Ta6FeSb2 in P-62m by MACE-MPA-0 (machine-learned potential) (remark: without LO-TO splitting) -> maximum zone-center phonon frequency (no LO-TO splitting) 176 1/cm
NiCoNb2Si4 in Pm by PBEsol -> enthalpy of formation -0.57 eV atom⁻¹